hydroxyl-terminated monoclinic HfO2 (-111) (terminal OH: 2.3 nm⁻², bridging OH: 2.3 nm⁻², H2O: 2.3 nm⁻²), C atom (bonded to 3 H and C; C-C 1.49 Å) of intact adsorbed acetylacetone (enol), at a coverage of 0.76/nm² by r²SCAN+rVV10 (remark: at best metastable, as a reacted form is lower) => C–H bond length 1.09 angstrom, height relative to the topmost heavy atom of the surface before adsorption 1.4 angstrom
bare (110) face of GaAs, F atom (bonded to B; F-B 1.38 Å; one of 2 alike) of intact adsorbed BF3, at a coverage of 0.74/nm² by PBEsol ΔSCF on r²SCAN+rVV10 geometries (remark: its lab check passed, but had no case like this) => EB(F 1s) (adsorbate-free surface E_vac = 0, calibrated to one experimental line) 690.83 eV